{"formula": "orthorhombic Cs2PtSb2", "sg": "Cmcm", "xc": "r2SCAN+rVV10", "computed bandgap [eV]": 0.92}
{"formula": "tetragonal DyNaPb2", "sg": "P4/mmm", "xc": "PBEsol, fully quasi-harmonic", "direction-averaged CLTE (PBEsol, full QHA, T = 300 K) [ppm/K]": 21.8}
{"formula": "cubic AsCa3Cl3", "sg": "I4_132", "xc": "r2SCAN with independent particles and HSE06's gap, at long wavelengths", "long-wavelength birefringence in the independent-particle approximation": 0.000}
{"formula": "NiCuZn", "sg": "P4mm", "xc": "r2SCAN", "density ρ [g/cm³]": 8.97, "decomposition energy ΔEd (compound minus competing phases) [meV atom⁻¹]": 38, "crystal binding energy relative to isolated atoms [eV per atom]": 3.47, "total density of states (TDOS) at EF [per eV per atom]": 0.32}
{"formula": "triclinic O5TeTlV", "sg": "P1", "xc": "r2SCAN", "mean atomic volume [Å³/atom]": 19.3}
{"formula": "cubic BiRhTe", "sg": "P2_13", "xc": "r2SCAN", "electron density-of-states effective mass [m_e]": 2.84, "electron effective mass along the lightest direction (r2SCAN) [m_e]": 1.18, "r2SCAN electron effective mass along the heaviest direction [m_e]": 1.18, "splitting between the lowest and next conduction bands at the conduction band minimum [eV]": 0.04, "m*_DOS,h [m_e]": 1.54, "smallest principal effective mass of holes [m_e]": 0.29}
{"formula": "BeGa2O4", "sg": "P-3m1", "xc": "HSE06", "computed minimum direct band gap [eV]": 5.04}
{"formula": "orthorhombic CuKS3Th", "sg": "Cmcm", "xc": "r2SCAN", "total magnetic moment per atom [μB/atom]": 0.00}